- rhombohedral In(OH)3 (#148), start: r²SCAN: GW (G0W0 from r²SCAN) computed band-gap energy 5.64 eV [lab value: In(OH)3 (Im-3): band gap = 5.17 eV]
- orthorhombic Zn(H2PO2)2 (#51): DFT-HSE06 computed band-gap energy 5.76 eV
- orthorhombic Ca3AlSb3 (#62): DFT-HSE06 magnetic moment 0.00 μB/atom
- (0 0 1) orthorhombic NaSr2Ga7 surface (#21): DFT-r2SCAN surface formation energy 0.63 J/m^2
- cubic MgCd3S4 (#215): DD-r²SCANH with spin-orbit coupling minimum direct energy gap less the fundamental gap with the dielectric-dependent hybrid DD-r²SCANH 0.00 eV
- (1 0 0) cubic Mg7PdSc16O32 surface (#215): DFT-r2SCAN surface formation energy 1.18 J/m^2
- (10-14) rhombohedral SmThN2 surface (#166): DFT-r2SCAN work function φ 1.82 eV
- (10-10) rhombohedral Ta8Sn surface (#148): DFT-r2SCAN (remark: on (10−10), next to Ta) r2SCAN activation energy for dissociation of adsorbed H2O 0.27 eV, H2O dissociation TS energy (r2SCAN) -0.684 eV, r2SCAN dissociative adsorption energy of H2O (adjacent fragments) -3.10 eV
- (1 1 1) orthorhombic Ca2GeO4 surface (#55): DFT-r2SCAN ionization energy 4.65 eV
- (1 0 0) tetragonal Zr4PdGa surface (#97): DFT-r2SCAN surface formation energy 1.89 J/m^2
- Hf15NbC8N8 (P1): DFT-r2SCAN ΔEf -1.52 eV/atom
- (1 1 0) cubic Sc4Ni3Ir surface (#229), spin-unpolarized: DFT-r2SCAN surface formation energy 1.52 J/m^2
- (1 0 1) orthorhombic ScRhSi surface (#62): r²SCAN+rVV10 surface formation energy 1.89 J/m^2
- orthorhombic HfSb (#63): DFT-r2SCAN density ρ 10.87 g cm⁻³, E_hull (compound itself excluded from the hull) -95 meV per atom, cohesive energy 5.08 eV/atom, electronic density of states at the Fermi level N(EF) 0.57 per eV per atom
- (1 1 2) orthorhombic SmMg2Pt surface (#63): DFT-r2SCAN work function φ 3.64 eV
- (1 1 0) half-Heusler HfCoBi surface, sites: 1: the study of adsorption in the RPA (on RPBE's orbitals and r²SCAN's structures) H adsorption energy (RPA) -1.11 eV, RPA adsorption energy of OH -1.84 eV, RPA adsorption energy of H relative to that of OH 0.73 eV
- (0001) CoSn-type NiIn surface, spin-unpolarized: DFT-r2SCAN surface formation energy 1.24 J/m^2
- (3 1 -1) monoclinic Zr5N2 surface (#15): r²SCAN+rVV10 surface formation energy 2.37 J/m^2
- Ti5Si2C3 MAX phase: DFT-r2SCAN density ρ 4.46 g cm⁻³, E_hull (compound itself excluded from the hull) 13 meV per atom, cohesive energy 6.46 eV/atom, electronic density of states at the Fermi level N(EF) 0.28 per eV per atom
- Ba16LaMn7O32 (C2/m): r²SCAN+U ΔEf -2.66 eV/atom
- Li2MgGeTe4 (I-4), (100) surface, against: CdTe: band alignment in G0W0 (on r²SCAN's bands) ΔEc relative to CdTe (G0W0) 0.50 eV, Ev(CdTe) − Ev at the G0W0 level 0.09 eV, lower of the electron and hole barriers from CdTe (G0W0) 0.09 eV
- triclinic Cu8Ti15WO40 (#1): DFT-r2SCAN (remark: the magnetic order is undecided) magnetic moment 0.09 μB/atom
- triclinic InGa7O12 (#2): DFT-HSE06 computed SOC-corrected band gap 3.93 eV, density ρ 6.02 g cm⁻³, E_hull (compound itself excluded from the hull) 7 meV per atom
- trigonal Zr(HPO3)2 (#164), wavelength: 589: HSE06 with independent particles, at 589 nm n at 589 nm (HSE06, for ħω < direct Eg) 1.68, refractive-index anisotropy Δn at 589 nm from the HSE06 electronic structure (when below the direct energy gap) 0.066